Computed values

crystal	space group	method	largest lasting moment of a d shell in the paramagnet [μB]	largest instantaneous moment of a d shell [μB]
CrPdNi2	F222	PBEsol+DMFT	3.011	3.425